Simulation summary

Task: estimate the PBEsol on HSE06 geometries result for Cl on O's site next to Ga on Zr's site in monoclinic ZrO2 (P21/c) (charge -1, spin 1/2, on the O site with 3 Zr at a mean 2.09 Å, about C1 symmetry, nucleus: Zr with 6 O at 2.12 to 2.29 Å and 1 Cl at 2.51 Å, with the most spin) (remark: hardly checked against measurements for such a metal; this charge is never the stable one; the orbital term is left out, and may be large; the isotropic part lacks core polarization).
Answer: ⁹¹Zr dipolar hyperfine term T (A∥ = a_iso + 2T) -9.14 MHz

Q: What does HSE06 give for the Mg(Al)-Si(Al) associate in theta-alumina (ground-state configuration in each charge state) (remark: the supercell may bias an open shell's anisotropy; not checked against measurements)?
A: The Fermi level above EV at which the stable charge state changes between +1 and 0, for a hydrostatic volume change of -1.5% is 0.149 eV, the Fermi level above EV at which the stable charge state changes between +1 and 0, for a hydrostatic volume change of +1.5% is 0.192 eV, the CTL (+1/0) referenced to the valence band edge, -2% in-plane biaxial strain on (001) is 0.147 eV, the CTL (+1/0) referenced to the valence band edge, +2% in-plane biaxial strain on (001) is 0.197 eV, the defect level E(+1/0) − Ev, uniaxially stressed along [100] to -1% strain is 0.167 eV and the defect level E(+1/0) − Ev, uniaxially stressed along [100] to +1% strain is 0.173 eV.

Q: What does HSE06 give for a near-interfacial C atom occupying one Si site in a stack of SiO2 on the polar planes of 4H-SiC (2.1 Å into amorphous SiO2 from interface 1 (Si face, (0001), of 4H-SiC), site bonded to 4 O) (remark: one site in one model; one charge is only metastable; includes a wider rearrangement of the stack; this method missed its lab check)?
A: The trap energy ET − EV for the +1/0 transition, with EV of 4H-SiC is -1.37 eV, the E_CBM − ε(+1/0) in 4H-SiC is 4.50 eV, the E(+1/0) − EV, with EV of amorphous SiO2 is 0.90 eV and the energy from the +1/0 transition level up to the amorphous SiO2 CBM is 6.58 eV.

Task: estimate the r2SCAN+rVV10 result for ZrCl4 adsorbed on bare Cu(110) (coverage 0.93 per nm², intact).
Answer: surface preparation energy (distortion to the adsorption geometry) 0.11 eV, adsorbate strain energy (distortion/interaction analysis) 2.74 eV, interaction energy between the deformed adsorbate and the deformed surface -5.62 eV, nonlocal correlation contribution to the adsorption energy (dispersion) -0.72 eV, adsorption ΔZPE 0.02 eV and highest harmonic wavenumber of the adsorbate 305 cm-1

Task: estimate the r2SCAN on r2SCAN+rVV10 geometries result for a surface W atom (bonded to H and 10 W; level with the adsorbate-free surface's top heavy atom) beside intact adsorbed (benzene)(1,3-cyclohexadiene)ruthenium on bare W(110) (coverage 0.88 per nm²) (remark: partly dissociated, with a bond stretched by over 18%).
Answer: W Bader charge (ground state) 0.03 e and net Bader charge of the core-ionized tungsten atom, core-hole charge included -0.54 e

Task: estimate the r2SCAN+rVV10 result for one HF molecule in amorphous SiO_x (x = 1.5) in a supercell of composition Si44O66 (at one cell's bottleneck, in a ring of 7 Si and 5 O atoms, centred 2.05 Å from the nearest atom of the undisturbed glass, closest contact H to O 1.43 Å, at the transition state) (remark: the glass is a bond-switching model).
Answer: sum of the net Bader charges of the molecule's atoms -0.07 e, molecular bond length 0.973 Å, maximum host-atom displacement 0.47 Å and strain energy stored in the glass 0.41 eV

Q: What does r2SCAN + transition-state theory give for the molecular O2 interstitial defect in a-InGaZnO4 (mean over sites beside voids) (remark: a learned potential made the glass; not checked against measurements; it may sooner change its charge at most sites; a lower hop is often missed; one hop doesn't show how mobile it is)?
A: The decimal logarithm of the lowest-barrier O2 hopping rate per second at 100 °C, charge 0 is -13.9, the decimal logarithm of the lowest-barrier O2 hopping rate per second at 250 °C, charge 0 is -6.5 and the decimal logarithm of the lowest-barrier O2 hopping rate per second at 400 °C, charge 0 is -2.3.

Q: What does rev-vdW-DF2 give for the reaction CH3* → CH2* + H* on Si-terminated NbSi2(10-12) precovered with 7.8 CH3 per nm² (lateral cell area: 1.53 nm²) (remark: not checked against measurements; the surface itself rearranges; the layer rearranges into a higher form than its reference, and a lower one may exist; an adsorbed state may be short-lived; may include a further rebuilding of the surface)?
A: The reaction energy for separately adsorbed reactants and products is -0.13 eV.